Computed values

## BaRu2Ge2 in Fddd, biaxial ε_∥ = -1.5%, (010) plane
PET-OMAD-S (machine-learned potential) results
volume: 20.6 Å³ per atom

## MgPb3Sn2Te6 in P3m1
HSE06 results
volume: 32.3 Å³ per atom

## HfTiP in P-62m
LAK results
volume: 16.3 Å³ per atom

## Ti3VCrN5 in R3m, -1% biaxial strain in the (0001) plane
PBEsol results
volume: 8.8 Å³ per atom